Y2Ge5 [Pmmn], (100) surface, 7.8 Å film; r2SCAN meta-GGA; surface energy: 0.94 J/m²
Pd5Se2 (001) [C2/c], film thickness 10.9 Å; DFT (PBEsol); surface energy: 0.92 J/m²
MoCu (110) [P4/mmm], film thickness 7.2 Å; DFT-LDA; surface energy: 2.63 J/m²
InAu2Sb [R-3m], (11-20) surface, 4.2 Å film; HSE06 hybrid DFT (remark: doubtful: it includes the strain energy of another functional's geometry); surface energy: 0.50 J/m²
La5Ir2Zn5 (100) [C2/m], film thickness 5.7 Å; MS-PBEl (remark: doubtful: it includes the strain energy of another functional's geometry); surface energy: 0.88 J/m²
Ru5Rh (10-10) [R32], film thickness 8.1 Å; HISS (remark: doubtful: it includes the strain energy of another functional's geometry); surface energy: 3.72 J/m²
La3Bi2Te (11-20) [P-3m1], film thickness 4.6 Å; r2SCAN+rVV10; surface energy: 0.93 J/m²
MoSiC2 [R3m], (11-20) surface, 6.2 Å film; PET-MAD-S 1.6 (machine-learned potential); surface energy: 2.06 J/m²
Zr2IrP (001) [P21/m], film thickness 21.2 Å; HSE06 hybrid DFT (remark: doubtful: it includes the strain energy of another functional's geometry); surface energy: 1.89 J/m²
Sr2IrAuIn4 (010) [Amm2], film thickness 11.2 Å; HISS (remark: doubtful: it includes the strain energy of another functional's geometry); surface energy: 0.98 J/m²
Ag2CuIn4 [C2/m], (001) surface, 16.2 Å film; HSE12s (remark: doubtful: it includes the strain energy of another functional's geometry); surface energy: 0.64 J/m²
Pd6AlSn2 (10-10) [P-62m], film thickness 6.1 Å; HSE06 hybrid DFT (remark: doubtful: it includes the strain energy of another functional's geometry); surface energy: 1.28 J/m²
Pd8As2P (100) [C2/m], film thickness 6.7 Å; DFT (PBEsol); surface energy: 1.28 J/m²
EuCd2Sb2 (0001) [P-3m1], film thickness 7.4 Å; r2SCAN meta-GGA; surface energy: 0.40 J/m²
IrAl3 (0001) [P63/mmc], film thickness 15.5 Å; PET-OMat-S (machine-learned potential); surface energy: 1.21 J/m²
BaPbCl4 [P4/mmm], (101) surface, 12.2 Å film; PET-OMat-S (machine-learned potential); surface energy: 0.14 J/m²
In5PAs3Sb (010) [Imm2], film thickness 8.7 Å; HSEsol (remark: doubtful: it includes the strain energy of another functional's geometry); surface energy: 0.57 J/m²
CaNiSiGe2 (100) [I4mm], film thickness 8.4 Å; MACE-MPA-0 (machine-learned potential); surface energy: 0.73 J/m²
MgLa3Zn4 (10-10) [R-3m], film thickness 7.3 Å; MS1 (remark: doubtful: it includes the strain energy of another functional's geometry); surface energy: 0.96 J/m²
SrZnO2 [R-3m], (11-20) surface, 5.7 Å film; r2SCAN meta-GGA; surface energy: 0.63 J/m²
ZnSnBi2 (110) [I-42d], film thickness 6.9 Å; r2SCAN+SOC (remark: doubtful: it includes the strain energy of another functional's geometry); surface energy: 0.39 J/m²
CoPSe [P21/c], (100) surface, 5.5 Å film; HISS (remark: doubtful: it includes the strain energy of another functional's geometry); surface energy: 0.82 J/m²
NpOS (100) [P4/nmm], film thickness 5.6 Å; MACE-MPA-0 (machine-learned potential); surface energy: 0.99 J/m²
Hf3Rh2NiGa3 (10-10) [P-62m], film thickness 18.4 Å; SOGGA (remark: doubtful: it includes the strain energy of another functional's geometry); surface energy: 2.42 J/m²
YPd2Sn (110) [Fm-3m], film thickness 9.5 Å; r2SCAN meta-GGA; surface energy: 1.06 J/m²
Co2PtNi2 (110) [I4/mmm], film thickness 3.6 Å; DFT (PBEsol); surface energy: 2.54 J/m²
Cr2TeO6 [P42/mnm], (001) surface, 4.6 Å film; DFT (PBEsol) (remark: doubtful); surface energy: 1.80 J/m²
In2AlPSb2 (100) [I-4m2], film thickness 8.8 Å; r2SCAN meta-GGA; surface energy: 0.55 J/m²
CsTiTe2 (001) [C2/c], film thickness 5.9 Å; HSE06 hybrid DFT; surface energy: 0.43 J/m²
V3C (010) [Pnma], film thickness 6.5 Å; r2SCAN meta-GGA; surface energy: 3.13 J/m²
ScHfCu [I4mm], (110) surface, 6.7 Å film; r2SCAN meta-GGA; surface energy: 1.48 J/m²
LaTl5Te4 (010) [C2/m], film thickness 4.6 Å; r2SCAN meta-GGA; surface energy: 0.26 J/m²